Calculated properties

Formula & Symmetry & Functional & Remark & Result \\
\hline
SrPtAl$_2$ & R-3m & PET-OMat-S (machine-learned potential) & without LO-TO splitting & highest optical phonon frequency at Γ 343 cm-1 \\
CoNi$_3$ & I4/mmm & PET-OMat-S (machine-learned potential) & - & G$_H$ 96.86 GPa; aggregate Young's modulus Y (VRH) 248.8 GPa; elastic stiffness coefficient c$_{11}$ 269.4 GPa; elastic stiffness coefficient c$_{12}$ 153.6 GPa; elastic stiffness coefficient c$_{13}$ 152.8 GPa; elastic stiffness coefficient c$_{33}$ 270.8 GPa \\
KAgF6 & R-3m & PET-MAD-S 1.6+D3(BJ) (machine-learned potential) & - & elastic stiffness coefficient c$_{44}$ 15.84 GPa; Poisson's ratio (Voigt–Reuss–Hill average) 0.252; polycrystalline longitudinal elastic wave velocity v$_l$ 3.541 km/s; polycrystalline transverse sound velocity 2.039 km/s; θ$_D$ from elastic constants 277.3 K \\
CdHg$_4$S$_2$Se$_3$ & Imm2 & DFT-PBEsol & - & bulk modulus K 55 GPa \\